DFT results

When Be on Al's site next to a vacancy of N in wurtzite AlN [P63mc] (charge -1, Cs symmetry) is calculated with HSE06 at r²SCAN's lattice, the mean distance from Be to 3 N neighbours (for the defect's Be) is 1.719 Å. When the reaction Pt(CH2CHCH2)2(g) + 2 CH3CH2I(g) + H2(g) → Pt(s) + 5 C2H4(g) + 2 HI(g) is calculated with rev-vdW-DF2 (remark: this method missed its lab check, putting depositions too far uphill), the electronic reaction energy is 1.72 eV, the reaction free energy with each gas at 1 bar (200 °C) is -0.79 eV, the reaction free energy with each gas at 1 bar (300 °C) is -1.26 eV and the reaction free energy with each gas at 1 bar (400 °C) is -1.72 eV. When three-coordinated Si defect (2 × Si, 1 × O neighbors) near the interface of Si(001) with Al2O3 (0.6 Å into the Si from interface 1, the upper (001) face of Si against Al2O3, total charge 0, reaction: among the atoms of Si-H + HCl, a step that breaks Si-H and O-H and forms Si-Cl, Al-O and H-H) is calculated with r2SCAN meta-GGA (remark: one path at one site in one model; the products have a lower arrangement; not checked against measurements), the reaction energy (final less initial state) is 0.44 eV. We ran GGA-PBEsol on ferroelectric ZrO2 (space group Pca2_1) with aluminum on 12.5% of the cation sites filling contiguous a-normal cation layers in succession and compensated by vacancies on 3.12% of the oxygen sites (polarization flipped uniformly in a stress-free Zr28Al4O62 cell, Pbcm route with oxygen moving to the other side of the cation planes) (remark: not checked against measurements; the polar phase is strongly distorted) and found that its switching barrier is 184.2 meV per formula unit, its energy of the reversed state relative to the start, with the dopants left in place is 47.7 meV per formula unit and its spontaneous polarization (half the charge switched along c) is 82.9 μC/cm². When a surface Ti atom (bonded to 5 N, and to N of the adsorbate; level with the adsorbate-free surface's top heavy atom) beside the adsorbed product of the step SiH3(NSi2H6) → SiH3* + NSi2H6* on bare TiN(100) (coverage 0.86 per nm²) is calculated with r²SCAN ΔSCF on r²SCAN+rVV10 geometries (remark: its lab check passed, but had no case like this; the program warned about the relaxation's electronic state; its calibration, in a metal, may not carry over; the product may have lower forms), the core-level Ti 2p3/2 binding energy (from the Fermi level, calibrated to one measured line) is 454.90 eV. We ran PBEsol (partly with r²SCAN force constants) + T-matrix and Boltzmann transport on the O vacancy in GaInZnO4 [R3m] (1 × 10²⁰ cm⁻³ defects of charge +2 on oxygen sites surrounded by 3 Ga and 1 Zn, ordered structural model, phonon scattering by carriers ignored) (remark: the same calculation in r2SCAN missed its lab check on dopants that give free carriers; the defect's scattering is probably a little low; the change in the bonds probably reaches beyond the atoms calculated; the real, disordered material conducts heat much less well; a lower structure may have been missed; this charge state may not be the stable one) and found that its lattice thermal conductivity at 300 K (along c) is 14.8 W/(m K). We ran PBEsol on HSE06 geometries on a complex of an yttrium atom occupying a hafnium lattice site and a zirconium atom occupying a hafnium lattice site (Y_Hf–Zr_Hf) in HfO2 [Pca21] (q = +1, S = 1, approximate C1 symmetry) (remark: the electron may be partly the host's own) and found that its net spin on all the Hf atoms is -0.06 electrons, its net spin on all the O atoms is 2.05 electrons, its net spin on all the Y atoms is 0.00 electrons and its net spin on all the Zr atoms is 0.00 electrons. When interstitial oxygen near the 4H-SiC(11-20)/SiO2 interface (within amorphous SiO2, 0.0 Å off interface 1, attached to 3 Si in charge state q = +2, to 2 Si in charge state q = -2) is calculated with TASK (remark: one site in one model; shallow levels aren't counted; includes a wider rearrangement of the stack; the defect moves or rebonds away from this site; its depth differs with its charge), the stable charge with the Fermi level at the VBM of 4H-SiC is 2 e and the stable charge with the Fermi level at the CBM of 4H-SiC is -2 e. When a parallel-plate capacitor of wurtzite-type Al0.67Sc0.33N(0001) with both Mo(110) plates grounded (8 cation planes thick, ordered alloy with zigzag chains of the rarer cation, bcc Mo strained to fit the film, abrupt single-domain model, with Ru in place of the metal of the electrode's first plane at its top interface, polarized away from the top interface) is calculated with TASK on r²SCAN+rVV10 geometries (remark: the same calculation in HSE06 missed its lab check; an electrode reconstructed), the electron barrier (interface that the polarization points away from) is 2.00 eV, the electron barrier (interface that the polarization points toward) is 1.72 eV, the hole barrier (interface that the polarization points away from) is 1.90 eV and the hole barrier (interface that the polarization points toward) is 2.17 eV. We ran r²SCAN with semicore states on a Zn atom (bonded to 4 O at 1.95 to 2.05 Å) in amorphous indium gallium zinc oxide with an atomic ratio of In:Ga:Zn = 2:1:3 (quenched, defect-free, sample ID 5) (remark: such values missed their lab check; a learned potential made the glass) and found that its quadrupole coupling C_Q of ⁶⁷Zn is 22.7 MHz. We ran r2SCAN meta-GGA on an added Ni atom in a-MgSiO3 (net charge +2, Fermi energy at midgap, cell average over ground-state sites) (remark: not checked against measurements; a learned potential made the glass; the glass settled further in some cells) and found that its solution energy (against bulk Ni) is 1.84 eV and its solution energy (against a free Ni atom) is -2.75 eV. When 2H-WS2 (P63/mmc) with a substitutional F_S density of 3.7×10²⁰ cm⁻³ (1% of the S sublattice) (bulk vdW solid, neutral dopant array, undoped-host lattice parameters from r2SCAN+rVV10, site point group m, SOC off) is calculated with LAK on r²SCAN+rVV10 geometries (remark: not checked against measurements; another form is close in energy, and other methods may prefer it), the calculated mean energy of the majority-spin impurity band in the gap (above the valence band edge) is 0.14 eV, the calculated bottom of the majority-spin impurity band in the gap (above the valence band edge) is 0.14 eV, the calculated top of the majority-spin impurity band in the gap (above the valence band edge) is 0.15 eV, the filling of the majority-spin impurity band in the gap is 100 %, the share on F of the majority-spin impurity band in the gap is 6 % and the share on F's neighbors of the majority-spin impurity band in the gap is 61 %. We ran DD-PBE0 on HSE06 geometries on a complex of a magnesium atom occupying a silicon lattice site and a sulfur atom occupying an oxygen lattice site (Mg_Si–S_O) in α-quartz SiO2 [P3221] (charge +1, spin 1/2, about C1 symmetry, nucleus: Mg with 4 O at 1.84 to 2.16 Å, part of the defect, 3.45 Å from the atom with the most spin) (remark: this charge is never the stable one; the isotropic part lacks core polarization) and found that its isotropic ²⁵Mg hyperfine coupling a is 0.68 MHz and its axial ²⁵Mg hyperfine coupling b (A∥ = a + 2b) is -0.12 MHz. We ran r2SCAN meta-GGA on a Ga atom (bonded to 4 O; 1.56 Å from the defect) at an O vacancy (charge +2; the missing O was bonded to 3 Ga; nearest metals Ga at 1.6 Å, Ga at 2.2 Å, Ga at 2.6 Å, Ga at 3.3 Å and Ga at 3.4 Å) in a-GaZnO (Ga:Zn = 5:1) (remark: such values missed their lab check; a learned potential made the glass; includes a lasting rearrangement of the glass) and found that its quadrupole coupling C_Q of ⁷¹Ga is 20.1 MHz and its field-gradient asymmetry η is 0.80. We ran r2SCAN meta-GGA on an O atom (bonded to 1 In, 2 Ga and 1 Zn; to 1 In, 1 Ga and 1 Zn without the defect; 3.16 Å from the defect) at interstitial H (charge -1; as a hydroxyl; nearest metals Ga at 2.4 Å, Zn at 2.6 Å, In at 2.8 Å, Ga at 3.0 Å and Ga at 3.1 Å) in amorphous In-Ga-Zn oxide (In:Ga:Zn = 2:3:1) (remark: such values missed their lab check; a learned potential made the glass; metals trap two of the electrons, and in HSE06 such forms are almost never as stable as charge +1; includes a lasting rearrangement of the glass) and found that its quadrupole coupling C_Q of ¹⁷O is 3.28 MHz and its field-gradient asymmetry η is 0.03. When H_i near the interface of Al0.5Ga0.5N grown pseudomorphically on GaN(0001) (6.3 Å inside the Al0.5Ga0.5N layer from interface 1, the (0001) Ga-polar face of GaN meeting Al0.5Ga0.5N, binds 1 Ga + 1 N when charged +1 and 1 Al + 2 Ga when charged -1) is calculated with r2SCAN meta-GGA (remark: one site in one model; the H stays a proton, with its electrons on the stack's own atoms; its depth differs with its charge; the same calculation in HSE06 missed its lab check), the effective correlation energy U (charge 0) is -1.64 eV. When an interstitial nitrogen atom (N_i) in ordered In0.5Al0.5P [P-4m2] is calculated with r2SCAN meta-GGA (remark: the spin is unsure; a lower state may be missing), the unpaired electrons (charge +1) is 2, the unpaired electrons (charge 0) is 1, the unpaired electrons (charge -1) is 0.0, the local moment on the N atom (charge +1, in its PAW sphere) is 0.64 μB and the local moment on the N atom (charge 0, in its PAW sphere) is 0.09 μB. When a Zn atom (bonded to 5 O; 3.21 Å from the defect) at an O vacancy (charge 0; the missing O was bonded to 1 Ga and 3 Zn; nearest metals Zn at 1.5 Å, Ga at 2.2 Å, Zn at 2.4 Å, Zn at 2.6 Å and Ga at 3.1 Å) in amorphous indium gallium zinc oxide with an atomic ratio of In:Ga:Zn = 1:3:6 is calculated with LAK on r²SCAN geometries (remark: such values missed their lab check; a learned potential made the glass; it may ionize in a larger cell), the quadrupole coupling C_Q of ⁶⁷Zn is 13.9 MHz. We ran rev-vdW-DF2 with spin-orbit coupling on a bilayer of WSiGeN4 (N-Si-N-W-N-Ge-N from the bottom) in AbBcBbA BaAcAaB stacking (stacking notation starts at the bottom, capitals mark anions) (remark: not checked against measurements) and found that its valence band maximum relative to the vacuum above (at 0.03 of the way from Γ to K) is -5.726 eV, its share of the valence band maximum on layer 1 from the bottom is 2 %, its share of the valence band maximum on layer 2 from the bottom is 98 %, its conduction band minimum relative to the vacuum above (at K) is -4.665 eV, its share of the conduction band minimum on layer 1 from the bottom is 100 % and its share of the conduction band minimum on layer 2 from the bottom is 0.00 %. When a rhodium atom occupying a germanium lattice site (Rh_Ge) in rutile GeO2 [P42/mnm] (charge +1, spin 1, about D2h symmetry, nucleus: O with 3 Ge at 1.88 to 1.91 Å, 3.45 Å from the atom with the most spin, mean of 4 alike) is calculated with r²SCAN on HSE06 geometries (remark: in a test radical the isotropic part was over 25% off the all-electron value), the isotropic ¹⁷O hyperfine coupling a is -2.10 MHz and the axial ¹⁷O hyperfine coupling b (A∥ = a + 2b) is -0.57 MHz. We ran r2SCAN meta-GGA on a Zn atom (bonded to 4 O; to 5 O without the defect; 2.50 Å from the defect) at an O vacancy (charge +2; the missing O was bonded to 2 In and 2 Zn; nearest metals Zn at 2.1 Å, In at 2.4 Å, Zn at 2.5 Å, In at 2.7 Å and In at 3.2 Å) in a-InZnO (In:Zn = 2:1) (remark: not checked against measurements; a learned potential made the glass; without the cell's charged background, about 0.2 eV higher per unit of positive charge; with the core hole its sign may differ) and found that its initial-state Zn 1s binding-energy shift (relative to its element's mean in the defect-free film) is 0.65 eV and its initial-state Zn 1s binding-energy shift (relative to the same atom without the defect) is 0.56 eV. We ran rev-vdW-DF2 on a bilayer of GaSe-type GaInS2 (S-Ga-In-S from the bottom) on GaSe in AbbA BccB stacking (sites lettered from the bottom, anions in capitals, strained to a common lattice) (remark: not checked against measurements) and found that its valence band maximum relative to the vacuum above is -6.192 eV and its conduction band minimum relative to the vacuum above is -4.959 eV. We ran LAK on r²SCAN geometries on an O atom (bonded to 2 In and 1 Ga; 3.32 Å from the defect) at an O vacancy with one H 3.7 Å away (charge -1; as H on metal; the missing O was bonded to 1 In and 2 Ga; the metals nearest to the vacant site are In at 1.5 Å, In at 2.0 Å, In at 2.4 Å, In at 3.3 Å and Ga at 3.3 Å) in a-InGaO (In:Ga = 1:1) (remark: such values missed their lab check; a learned potential made the glass; it may ionize in a larger cell; metals trap two of the electrons, and in HSE06 such forms are almost never as stable as charge +1) and found that its quadrupole coupling C_Q of ¹⁷O is 5.39 MHz. When one Xe atom in amorphous SiBCN containing 8 atomic percent hydrogen (modeled as Si28B24N54C8H10) is calculated with transition-state theory on r²SCAN+rVV10 (remark: not checked against measurements; the glass is a bond-switching model; uncertain by an order of magnitude or more; a real film may be far more permeable; in some cells what the saddle joins is unconfirmed, or a structure isn't fully relaxed, or the barrier is only a lower bound for its path, or one of the path's saddles is unconfirmed, so the barrier may be too low), the log10 of the permeability in mol/(m s Pa) (dilute gas, 25 °C, median over 5 cells) is -71.2, the log10 of the permeability in mol/(m s Pa) (dilute gas, 200 °C, median over 5 cells) is -50.2 and the log10 of the permeability in mol/(m s Pa) (dilute gas, 400 °C, median over 5 cells) is -39.6.